Calculated properties

Calculations on K2ZrTaO6 (Fm-3m) with TM (remark: doubtful: it includes the strain energy of another functional's geometry) yield an E_form of -2.7 eV/atom.
With DFT (PBEsol), we obtain for Co₄Pd₃ (#166) an E_form of 0.1 eV/atom.